Computed values

Crystal & System & Method & Remark & Orders of magnitude by which uptake on Mo(110) is faster than on Si$_2$N$_2$O at 250 °C & Orders of magnitude by which uptake on Mo(110) is faster than on Si$_2$N$_2$O at 400 °C & Orders of magnitude by which uptake on Mo(110) is faster than on Si$_2$N$_2$O at 550 °C \\
\hline
bare Mo(110) versus amorphous Si2N2O with 1.7 NH2, 3.4 OH and 3.4 NH per nm² & initial uptake of MoOCl4 with no inhibitor, precursor pressure at the surface 10 Pa & transition-state theory on rev-vdW-DF2//r²SCAN+rVV10 (no better than guessing on published processes) & this method missed its lab check on sticking probabilities; first steps on ideal surfaces, not a film's selectivity; one patch of a glass that a learned potential made; the slab has a lower form; this approach missed its lab check on selectivity; uptake on Mo(110) may be too high & 0.3 & 1.2 & 1.9 \\